Q: What does RPBE give for a single cobalt adatom on cobalt (0001) with gallium on a quarter of the top-layer lattice sites (remark: the added element's arrangement is assumed)?
A: The distance to the nearest Co atom (at its lowest site) is 2.28 Å, the height above the clean surface's outermost atom (at its lowest site) is 1.33 Å, the Bader charge (at its lowest site) is 0.06 e and the magnitude of its Hirshfeld spin moment (at its lowest site) is 2.15 μB.

Task: estimate the r²SCAN result for cubic ruthenium monosilicide (RuSi) (Pm-3m) (held under 4 GPa hydrostatic compression).
Answer: lattice constant a 2.900 Å
When RuSi (α, CsCl type, Pm-3m) at ambient pressure is measured, a = 2.9 Å.

Task: estimate the RPBE on r2SCAN geometries result for the F recoil in aluminium trifluoride (AlF3) (α-AlF3, 2 Al neighbours, 176-atom supercell at 0 K, PKA direction ≈3° from [10-10], 49° from the closest bond direction, impact parameter 0.3 Å with the F atom 5.0 Å ahead, single trajectory at E_PKA = 29.7 eV) (remark: not checked against measurements).
Answer: energy stored in the relaxed damage 5.51 eV

Task: estimate the HISS + transition-state theory with r2SCAN prefactors result for fluorine interstitial defect in a-In-Zn-O, In/Zn = 1/5 (mean value over the sites) (remark: a learned potential made the glass; not checked against measurements; a lower hop is often missed; one hop doesn't show how mobile it is).
Answer: log10 of the lowest-barrier hop's rate per second (charge -1, F moves to another place, at 100 °C) -0.8, log10 of the lowest-barrier hop's rate per second (charge -1, F moves to another place, at 250 °C) 3.3 and log10 of the lowest-barrier hop's rate per second (charge -1, F moves to another place, at 400 °C) 5.5

Q: What does RPBE on rescaled r2SCAN geometries give for the bound He–vacancy pair, with the vacancy on the Hf site, in cubic hafnium(III) nitride (HfN) (Fm-3m) (remark: not checked against measurements)?
A: The log10 of the vacancies per host atom needed to trap half of the He (100 °C) is -48.7, the log10 of the vacancies per host atom needed to trap half of the He (400 °C) is -27.2 and the log10 of the vacancies per host atom needed to trap half of the He (800 °C) is -17.2.

Task: estimate the r2SCAN+rVV10//rev-vdW-DF2 result for NbI5* dissociation to NbI4* + I* over Si-precovered, Si-terminated NbSi2(10-12) (13.7 adatoms/nm²) (in-plane cell area 1.53 nm²) (remark: the same calculation in rev-vdW-DF2 missed its lab check on clean surfaces' barriers; the surface itself rearranges; the layer has a lower arrangement that the search missed; the barrier may be too high, as the path starts above the reactants' lowest state; no saddle was found on the path).
Answer: energy of the proposed path's top above the adsorbed reactant 0.59 eV

Task: estimate the HSE result for a complex of Y substituting for Al and Zr substituting for Al (Y_{Al}–Zr_{Al}) in wurtzite aluminium nitride (charge -1, spin 1, about Cs symmetry, nucleus: Zr with 5 N at 2.10 to 2.79 Å, part of the defect and with the most spin) (remark: hardly checked against measurements for such a metal; sensitive to the k-mesh; the orbital term is left out, and may be large; the isotropic part lacks core polarization).
Answer: axial ⁹¹Zr hyperfine coupling b (A∥ = a + 2b) -7.13 MHz

Task: estimate the r²SCAN result for interstitial Mn in Al8SbAs7 (F-43m) (an ordered alloy).
Answer: distance from the Mn atom to its nearest neighbour, As (charge +2) 2.52 Å, distance from the Mn atom to its nearest neighbour, As (charge +1) 2.49 Å and distance from the Mn atom to its nearest neighbour, As (charge 0) 2.50 Å

Task: estimate the r2SCAN with a full core hole result for an O atom (neighbours Ga at 1.90 Å (which has 4 O), Ga at 2.02 Å (5 O), In at 2.04 Å (4 O); 3.97 Å from the defect) at an O vacancy (charge +2; the missing O was bonded to 3 Ga; nearest metals Ga at 2.1 Å, Ga at 2.4 Å, Ga at 2.5 Å, In at 3.2 Å and Ga at 3.3 Å) in amorphous In-Ga oxide (In:Ga = 1:2) (1 eV broadening, energy scale calibrated to ZnO's measured peak) (remark: such values missed their lab check; a learned potential made the glass).
Answer: onset of the O K-edge absorption (where the cross-section reaches 0.25 Mb) 531.95 eV, centroid of the O K-edge absorption (over 528 to 548 eV) 538.62 eV, peak energy of the O K-edge absorption (1st of 4 peaks) 533.9 eV, peak energy of the O K-edge absorption (2nd of 4 peaks) 538.3 eV, peak energy of the O K-edge absorption (3rd of 4 peaks) 541.7 eV and peak energy of the O K-edge absorption (4th of 4 peaks) 545.2 eV

Q: What does r2SCAN with a full core hole give for an O atom (neighbours Zn at 2.02 Å (which has 4 O), In at 2.07 Å (6 O), Zn at 2.10 Å (5 O), In at 2.12 Å (5 O)) in amorphous InGaZnO4 quenched at 3 K/ps (defect-free, melt-quenched sample 6, broadened by 1 eV, energy scale aligned to the experimental peak of ZnO) (remark: such values missed their lab check; a learned potential made the glass)?
A: The peak energy of the O K-edge absorption (5th of 5 peaks) is 544.3 eV.

Task: estimate the r²SCAN result for cleavage on the (111) plane of PbS (Fm-3m) (cut between atomic planes 1.73 Å apart, with Pb outermost on one side and S on the other).
Answer: rigid separation energy (at a rigid opening of 1.05 Å) 1.209 J/m², rigid separation energy (at a rigid opening of 1.4 Å) 1.727 J/m², rigid separation energy (at a rigid opening of 1.9 Å) 2.232 J/m², rigid separation energy (at a rigid opening of 2.6 Å) 2.584 J/m² and rigid separation energy (at a rigid opening of 3.6 Å) 2.782 J/m²

Task: estimate the PBEsol on r2SCAN geometries result for Ru_i in amorphous CaMgSi2O6 (total charge +4, E_F halfway between the band edges, sample mean over cells with the metal at each cell's lowest-energy site) (remark: not checked against measurements; a learned potential made the glass).
Answer: solution energy (against bulk Ru) 6.07 eV and solution energy (against a free Ru atom) -1.70 eV

Q: What does PW6B95-D3(BJ)//ωB97X-D3(BJ) give for the formation of Co(SiClF2)Cl from CoCl2 and SiF2 via gas-phase insertion (remark: the same calculation in ωB97M-V missed its lab check on transition metals' reaction enthalpies; a ground state's spin is unsure)?
A: The reaction enthalpy at 298 K is -88.8 kJ/mol.

Q: What does ωB97X-D3(BJ) give for the reactant complex of the gas-phase ligand exchange TaH3Cp2 + Al(CH3)3 → TaH2(CH3)Cp2 + AlH(CH3)2 (spin singlet)?
A: The Ta-H distance (bond that the reaction breaks) is 1.78 Å, the Ta-H Mayer bond order (bond that the reaction breaks) is 0.68, the Al-C distance (bond that the reaction breaks) is 1.98 Å, the Al-C Mayer bond order (bond that the reaction breaks) is 1.03, the Ta-C distance (bond that the reaction forms) is 4.02 Å and the Ta-C Mayer bond order (bond that the reaction forms) is 0.00.

Q: What does RPBE//rev-vdW-DF2 give for the dissociation of adsorbed N2H4 into 2 adsorbed NH2 on Ru(0001) with 2.9 preadsorbed PF3 per nm² (in-plane cell area 1.02 nm²)?
A: The activation barrier from the adsorbed reactant is 0.46 eV, the reverse activation barrier from the separately adsorbed products is 1.91 eV and the energy of the transition state less that on the clean surface, both relative to the gas is -0.05 eV.

Q: What does RPBE on rescaled r2SCAN geometries give for a free-standing 0.45 nm diameter [10-10] nanowire of TaSi2 (P6222) (9 atoms per repeat, as Ta3Si6, 300 K, current along the wire) (remark: not checked against measurements; partly reconstructed from the ideal cut)?
A: The ballistic conductance is 2.00 G₀, the ballistic conductance per cross-sectional area is 0.967 ×10¹⁵ S/m², the ratio to the bulk's ballistic conductance per area is 2.74 and the ratio to the bulk's conductivity (at the same constant relaxation time) is 3.31.

Q: What does HISS give for Al replacing In, plus added F, near the interface of an amorphous HfO2 layer on amorphous In2O3 (6.7 Å into the a-In2O3 from interface 1) (remark: one site in one model; the glass itself may hold the carrier; includes a wider rearrangement of the stack; involves a charge at which the stack's own anions bond to each other; the same calculation in HSE06 missed its lab check)?
A: The transition level above valence band of amorphous In2O3 (+1/-1) is 2.22 eV.

Task: estimate the RPBE//rev-vdW-DF2 result for the reaction Ir(MeCp)(cod)* → Ir(cod)* + (MeCp)* on Ir(111) precovered with 1.2 (MeCp) per nm² (1.61 nm² cell, cod: 1,5-cyclooctadiene) (remark: the path may rise further; only an estimate, as no saddle converged; the reactant is unbound in this method, so this means little).
Answer: activation barrier from the adsorbed reactant 2.12 eV

Q: What does harmonic transition-state theory on RPBE//rev-vdW-DF2 give for the MoCl4* → MoCl3* + Cl* step on Si-terminated Mo3Si(110) at a CH3 precoverage of 7.4 nm⁻² (in-plane cell area 1.35 nm²) (remark: the layer has a lower arrangement that the search missed; the layer rearranges into a higher form than its reference, and a lower one may exist; may be too fast, as any rise to the separated fragments isn't counted; the reactant is unbound in this method, so this means little)?
A: The log10 of the forward rate constant in s⁻¹ (200 °C) is -31.7, the log10 of the forward rate constant in s⁻¹ (300 °C) is -24.6 and the log10 of the forward rate constant in s⁻¹ (400 °C) is -19.6.

Task: estimate the binary-encounter-Bethe (BEB) theory on G0W0 levels//ωB97X-D3(BJ) result for gaseous GaMe2(iPr) (name: isopropyldimethylgallium) (remark: this method missed its lab check).
Answer: peak total electron-impact ionization cross section 19.0 Å²

Q: What does HSE06 ΔSCF on r2SCAN+rVV10 geometries give for a surface F atom (bonded to Si, and to Hf of the adsorbate; level with the adsorbate-free surface's top heavy atom) beside intact adsorbed HfBr4 on β-Si3N4(0001) slab with 6.0 F and 6.0 NH per nm² on its surface (surface coverage 0.67 nm⁻²) (remark: its lab check passed, but had no case like this)?
A: The core-level F 1s binding energy (from the vacuum level of the adsorbate-free surface, calibrated to one measured line) is 692.26 eV.

Q: What does rev-vdW-DF2 give for the reaction cyclo[CH2CH2CH2CH2CHCH]* → cyclo[CH2CH2CH2CHCHCH]* + H* on Si-terminated hexagonal MoSi2(10-11)?
A: The C-H distance in the transition state (breaking bond) is 1.81 Å, the magnitude of the transition state's imaginary frequency (rigid slab) is 466 cm-1, the net Bader charge on the adsorbate in the transition state is -1.11 e and the zero-point correction to the forward barrier is -0.23 eV.

Task: estimate the RPBE result for a 2-atom Pd cluster on bare C54-TiSi2(001) (lowest form found, including any reaction with the surface) (remark: the same calculation in r2SCAN+rVV10 missed its lab check; may include a change of the surface itself; it reacts with the surface, and a lower structure may well be missing; the thin slab distorts; the surface is metastable, as it has a lower form).
Answer: binding energy per atom against isolated adatoms (positive if bound) -0.21 eV and binding energy per atom against free atoms (positive if bound) 3.91 eV

Task: estimate the r2SCAN+rVV10 result for restructured a-HfO2 with F after substituting 2 F for each of 1.7 O atoms per nm² (surface area of 1.20 nm² per cell) (remark: a rebuilt layer, which a real surface needn't reach; one patch of a glass that a learned potential made).
Answer: mean Bader charge before the modification (surface Hf bonded to 1 F of the added atoms) 2.72 e, mean Bader charge after the modification (surface Hf bonded to 1 F of the added atoms) 2.77 e, mean length of the intact back bonds to F, O before the modification (surface Hf bonded to 1 F of the added atoms) 2.118 Å and mean length of the intact back bonds to F, O after the modification (surface Hf bonded to 1 F of the added atoms) 2.179 Å

Task: estimate the PBE0-D3(BJ)//ωB97X-D3(BJ) (ωB97X-V for some structures) result for an intermediate of the gas-phase ligand exchange WHCl4 + BH3 → WH2Cl3 + BH2Cl (doublet, with both the old and the new bonds, off the path) (remark: not checked against measurements; strong spin-orbit coupling is left out).
Answer: enthalpy at 298 K relative to the separated reactants -98.9 kJ/mol

Q: What does r²SCAN give for Mn diffusion along the Σ13 (431)[-111] symmetric tilt grain boundary in fcc Cu (remark: this method missed its lab check)?
A: The activation energy including any defect formation (along [-111]) is 1.53 eV and the activation energy including any defect formation (along [2-57]) is 1.62 eV.

Q: What does r²SCAN give for a complex of Al substituting for Y and Hf substituting for Y (Al_{Y}–Hf_{Y}) in cubic yttrium sesquioxide (Ia-3) (charge 0, C1 symmetry, local vibrational mode: the 2nd highest of 2 found about its light atoms, mainly a stretch of O-Al)?
A: The share of the mode's kinetic energy (on an O 1.81 Å from the defect's Al, the higher in share of 2 such) is 0.53, the share of the mode's kinetic energy (on the defect's Al) is 0.12, the share of the mode's kinetic energy (on an O 1.88 Å from the defect's Al) is 0.11 and the share of the mode's kinetic energy (on an O 1.81 Å from the defect's Al, the lower in share of 2 such) is 0.11.

Task: estimate the optB88-vdW//rev-vdW-DF2 result for the AlH(CH3)2* → AlH(CH3)* + CH3* step on Al-terminated Al3Ta(110) already holding 8.6 CH3* per nm² (in-plane cell area 1.4 nm²) (remark: the same calculation in rev-vdW-DF2 missed its lab check on clean surfaces' barriers; the layer has a lower arrangement that the search missed; the surface itself rearranges; the layer rearranges into a higher form than its reference, and a lower one may exist; any barrier to entering the layer is left out; only an estimate, as no saddle converged; a reactant or product has no intact minimum).
Answer: energy of the transition state relative to the gas-phase reactant 0.06 eV

Task: estimate the PW6B95-D3(BJ)//ωB97X-D3(BJ) result for the entrance-channel complex of the gas-phase abstraction reaction Al(N(CH3)2)3 + O -> Al(CH3NCH2)(N(CH3)2)2 + OH (multiplicity = 3) (remark: not checked against measurements).
Answer: enthalpy at 298 K relative to the separated reactants -232.8 kJ/mol

Task: estimate the r²SCAN result for a metal with a share of the trapped electrons at an O vacancy holding one H (charge -1; with two electrons trapped on metals) in amorphous 2:1:3 indium-gallium-zinc oxide (remark: such values missed their lab check; a learned potential made the glass; most sites may ionize in a larger cell; some sites include a lasting rearrangement of the glass; most sites are probably less stable than at charge +1).
Answer: size of the quadrupole coupling C_Q of ⁷¹Ga (mean over 6 sites where that is Ga) 18.7 MHz, size of the quadrupole coupling C_Q of ⁷¹Ga (lowest of 6 sites where that is Ga) 14.9 MHz, size of the quadrupole coupling C_Q of ⁷¹Ga (highest of 6 sites where that is Ga) 25.6 MHz and scatter (1σ) of the size of the quadrupole coupling C_Q of ⁷¹Ga (over 6 sites where that is Ga) 4.2 MHz

Task: estimate the RPBE on r2SCAN+rVV10 geometries result for (0001)-oriented wurtzite AlN between short-circuited (110)-oriented WSi2 electrodes (8 cation planes thick, tetragonal WSi2 strained to fit the film, abrupt single-domain model, polarized from bottom to top, with one N moved from the film's outermost layer into the electrode at the top interface, one per 75 Å², neutral cell) (remark: not checked against measurements; an electrode reconstructed).
Answer: energy to move that N into the electrode 4.30 eV

Q: What does r2SCAN+rVV10 give for a surface O atom (bonded to Zn, and to Ga of the adsorbate; accepting an H bond from O; 0.6 Å above the adsorbate-free surface's top heavy atom) beside the adsorbed product of the step O-H* + Ga(NMe2)3 → O-Ga(NMe2)2* + HNMe2 on hydroxylated wurtzite ZnO(0001) (5.6 bridging OH/nm²) (surface coverage 0.92 nm⁻²) (remark: the slab has an unscreened polarization field; the product may have lower forms)?
A: The bond length O-Zn is 1.89 Å, the bond length O-Ga (to the adsorbate) is 1.78 Å and the hydrogen-bond length from H to its acceptor (accepted from O) is 1.89 Å.